Task: estimate the HSE06 result for cubic TaNi (Pm-3m, no. 221) (remark: without LO-TO splitting).
Answer: highest zone-center phonon frequency 130 cm-1

Q: What does PBEsol give for cubic KVN2 (Fd-3m, no. 227) (remark: without LO-TO splitting)?
A: The highest zone-center phonon frequency is 1089 cm-1.